First-principles data

orthorhombic LiCuPuSe3 (lithium copper plutonium selenide) (space group #63) was studied in r2SCAN, where its absolute value of the spin moment μ_S at the Pu site (SOC included) equals 4.10 Bohr magnetons.
Within r2SCAN, tetragonal Mg5NiPt4 intermetallic (space group #123) is found to have an average volume per atom of 15 Å³/atom.